First-principles data

CsInTi2O6 [P-1, no. 2] | r²SCAN+rVV10 | formation energy per atom: -2.8 eV atom⁻¹